According to DFT (r2SCAN), Ir (Fm-3m) (under a constant hydrostatic tension of 2 GPa, in tension along [111], other stresses relaxed, stress and strain counted from the hydrostatic state) (remark: past the first instability in r2SCAN) has a true tensile stress (at 7.5% tensile strain) of 36.3 GPa, a true tensile stress (at 10% tensile strain) of 43.1 GPa, a true tensile stress (at 12.5% tensile strain) of 46.9 GPa, a true tensile stress (at 15% tensile strain) of 48.3 GPa, a true tensile stress (at 17.5% tensile strain) of 48.6 GPa and a true tensile stress (at 20% tensile strain) of 48.1 GPa.